Computed values

[DFT (PBEsol)] Mg3ZnS3Se (Pmm2): lowest optical phonon at the zone centre (negative if imaginary) = 64.49 cm⁻¹, mean electronic relative permittivity = 4.736, long-wavelength refractive index (mean over directions) = 2.176
[SevenNet-l3i5 (machine-learned potential)] trizinc tellurate (Zn3TeO6) (R3): lowest optical phonon at the zone centre (negative if imaginary) = 91.06 cm⁻¹
[MACE-MPA-0 (machine-learned potential)] NaLiFe2O4 (P2/m): lowest optical phonon at the zone centre (negative if imaginary) = 121.5 cm⁻¹
[SevenNet-l3i5 (machine-learned potential)] t-tellurium: lowest optical phonon at the zone centre (negative if imaginary) = 56.92 cm⁻¹
[MACE-MPA-0+D3(BJ) (machine-learned potential)] Ta2Mo2O11 (R-3m), pressurized to 4 GPa: lowest optical phonon at the zone centre (negative if imaginary) = 39.47 cm⁻¹
[MACE-MPA-0 (machine-learned potential)] AuAgIn3 (C2): lowest optical phonon at the zone centre (negative if imaginary) = 33.36 cm⁻¹
[r2SCAN meta-GGA] Ge3Si (P3m1), under biaxial strain of +0.75% in the (0001) plane: lowest optical phonon at the zone centre (negative if imaginary) = 53.71 cm⁻¹
[DFT (PBEsol)] CaMg2Bi2 (P-3m1), -3% uniaxial strain along [11-20]: lowest optical phonon at the zone centre (negative if imaginary) = 56.31 cm⁻¹
[DFT (PBEsol)] Sr2InVS6 (Pmm2): lowest optical phonon at the zone centre (negative if imaginary) = -85.80 cm⁻¹
[DFT (PBEsol)] MgZn2O3 (Imm2), +2.4% uniaxial strain along [001]: lowest optical phonon at the zone centre (negative if imaginary) = 115.2 cm⁻¹, mean electronic relative permittivity = 4.176, long-wavelength refractive index (mean over directions) = 2.043
[PET-OMat-S (machine-learned potential)] K2NiF4-type barium orthoplumbate: lowest optical phonon at the zone centre (negative if imaginary) = 59.41 cm⁻¹
[DFT (PBEsol)] InGaAl2P4 (R3m), -2% biaxial strain in the (0001) plane: lowest optical phonon at the zone centre (negative if imaginary) = 49.67 cm⁻¹